{"formula": "rhombohedral antimony triiodide", "case": "chromium substituting for antimony, μ_i fixed by the host's decomposition phases", "xc": "r2SCAN+rVV10 with HSE06 band edges", "E_form at the VBM (q = 0) [eV]": 0.22, "E_form at the VBM (q = -1) [eV]": 1.66, "E_form at the VBM (q = -2) [eV]": 4.03, "E_form at the VBM (q = -3) [eV]": 6.65}